NbMoAl₆(010) surface (C2/m), d_slab = 3.9 Å
functional: HSE06
computed band gap: 0.00 eV

BaMn₂Bi₂(101) surface (I4/mmm), d_slab = 4.3 Å
functional: PBEsol+DMFT
remark: not the ground state
computed band gap: 0.00 eV